Task: estimate the r2SCAN result for Mg31HgO32 [Pm-3m] (no spin).
Answer: average volume per atom 9 Å3/atom

Q: What does r2SCAN give for V57Te7 [Im-3m]?
A: The average volume per atom is 14 Å3/atom.